Formula & System & Theory & Remark & Result \\
\hline
SiH$_3$Cl* → SiH$_3$* + Cl* on a NiSi(111) slab (Ni/Si-terminated) with a preadsorbed Cp coverage of 1.9 nm⁻² & in-plane cell area 1.54 nm² & optB88-vdW//rev-vdW-DF2 & not checked against measurements; an adsorbed state may be short-lived & reaction energy at infinite separation of the adsorbed species -1.49 eV \\
Si(100)-(2×1):Cl with one Cl on each dimer atom & etch step Cl(g) → Cl (on its neighbour Si), with the surface's Si-Si parted (the first reaction of Cl• near the Si-Si dimer bond of (*O)(*Si)(*SiCl)SiCl; O inserted in one of its back bonds), surface area of 1.18 nm² per cell & rev-vdW-DF2//r2SCAN+rVV10 & not checked against measurements; without the halogen atom's spin-orbit coupling & reaction energy with the separated reactants as the zero of energy -1.52 eV \\
otherwise clean AlAs(110) & reaction PH2* → PH* + H* (decomposition of an adsorbed fragment; the group's H moves to a surface Al atom that is two bonds from its site, and its P atom bonds to a surface As atom that is three or more bonds from its site) at two bonded surface atoms (Al-PH2 and As-H), 1.36 nm² cell & r2SCAN+rVV10 & not checked against measurements & reaction energy ΔE 0.72 eV; reaction energy (to the product, at the best site found) 0.42 eV \\
elementary step SiH$_4$* + F* ⟶ SiH$_3$* + HF* on F-precovered Mo(321) at 10.8 F per nm² & in-plane cell area 1.11 nm² & RPBE//rev-vdW-DF2 & not checked against measurements; the layer rearranges into a higher form than its reference, and a lower one may exist; an adsorbed state may be short-lived; it may split as it lands & reaction energy at infinite separation of the adsorbed species 0.12 eV \\